Crystal & Space group & Functional & Formation energy from the elements [eV atom⁻¹] \\
\hline
KRhSe2 & R3m & PET-OMAD-S (machine-learned potential) & -0.7 \\
InGaV2O8 & C2/m & DFT (PBEsol) & -2.1 \\